Calculated properties

Within r²SCAN ΔSCF on r²SCAN+rVV10 geometries, a Cl atom (in Cl3Ga; bonded to Ga; accepting an H bond from O; one of 6 alike) of reacted Ga2Cl6 (split into 2 × Cl3Ga (on O)) on hydroxylated α-Al2O3(0001) slab carrying 15.3 bridging OH groups per square nanometer of surface (coverage 0.73 × 10¹⁴ cm⁻²) (remark: its lab check passed, but had no case like this; other products may be lower) is found to have a binding energy E_b of the chlorine 2p3/2 level with respect to the vacuum level of the surface without adsorbates (calibrated to one measured line) of 203.23 eV.
Within HSE06 ΔSCF on r²SCAN+rVV10 geometries, a Cl atom (in Cl2H2O2V; bonded to V; accepting an H bond from O) of the adsorbed product of the step O-VOCl2* + H2O → O-VCl2(OH)2* (earlier: VOCl3 binds at O-H and loses Cl as HCl) on silanol-terminated SiO2 (α-cristobalite, (101) face) with 4.9 single ≡Si–OH sites per nm² (coverage 0.61 × 10¹⁴ cm⁻²) (remark: its lab check passed, but had no case like this; the product may have lower forms) is found to have a binding energy E_b of the chlorine 2p3/2 level with respect to the vacuum level of the surface without adsorbates (calibrated to one measured line) of 204.22 eV.
A Cl atom (bonded to Si, and to Zr of the surface; accepting an H bond from O) of intact adsorbed SiH2Cl2 on OH-terminated m-ZrO2(-111) (4.5 bridging OH nm⁻²) (coverage 0.75 × 10¹⁴ cm⁻²) was studied in r²SCAN ΔSCF on r²SCAN+rVV10 geometries (remark: its lab check passed, but had no case like this; at best metastable, as a reacted form is lower; a bond of the surface opens), where its binding energy E_b of the chlorine 2p3/2 level with respect to the vacuum level of the surface without adsorbates (calibrated to one measured line) equals 203.10 eV.
Within HSE06 ΔSCF on r²SCAN+rVV10 geometries, a Cl atom (bonded to In) of intact adsorbed InCl3 on hydroxylated monoclinic HfO2(-111), with 2.3 terminal OH and 2.3 bridging OH per nm² (coverage 0.76 per nm²) (remark: its lab check passed, but had no case like this) is found to have a binding energy E_b of the chlorine 2p3/2 level with respect to the vacuum level of the surface without adsorbates (calibrated to one measured line) of 203.43 eV.
A Cl atom (in Cl4Ta; bonded to Ta) of the adsorbed product of the step TaCl5 → TaCl4* + Cl* on bare Cu(111) (coverage 1.14 per nm²) was studied in r²SCAN ΔSCF on r²SCAN+rVV10 geometries (remark: its lab check passed, but had no case like this; the product may have lower forms), where its Cl 2p3/2 core-level binding energy relative to E_F (calibrated against one experimental peak) equals 198.66 eV.
A Cl atom (in Cl3Si; bonded to Si, and to Zn of the surface) of the adsorbed product of the step SiCl3* → SiCl2* + Cl* (earlier: Si2Cl6 dissociates at its bond to SiCl3; SiCl3 = trichlorosilyl) on wurtzite (B4) ZnO with a bare (10-10) surface (coverage 0.75 × 10¹⁴ cm⁻²) was studied in HSE06 ΔSCF on r²SCAN+rVV10 geometries (remark: its lab check passed, but had no case like this; the product may have lower forms), where its binding energy E_b of the chlorine 2p3/2 level with respect to the vacuum level of the surface without adsorbates (calibrated to one measured line) equals 204.59 eV.